DFT results

formula; space group; system; theory; largest paramagnetic-state d-shell local moment at long times [Bohr magnetons]; largest equal-time local magnetic moment of any d shell [Bohr magnetons]; effective mass enhancement
W-Mn-Al compound WMn₂Al; P4/mmm; fixed WMn₂In cell; PBEsol+DMFT; 0.710; 2.065; 1.742